Q: What does PBEsol on HSE06 geometries give for the complex formed by a substitutional carbon impurity at the oxygen site and a substitutional niobium impurity at the hafnium site (CO–NbHf) in monoclinic HfO₂ (charge -2, spin 1/2, on the O site with 4 Hf at a mean 2.20 Å, about C1 symmetry, nucleus: Nb with 1 C at 1.99 Å and 6 O at 2.10 to 2.36 Å, part of the defect and with the most spin) (remark: transition-metal guests' couplings missed their lab check; much of the isotropic part may be the PAW potential's error; the PAW potential put a test molecule's isotropic part far off; the orbital term is left out, and may be large)?
A: The ⁹³Nb Fermi contact hyperfine coupling a_iso is -164 MHz.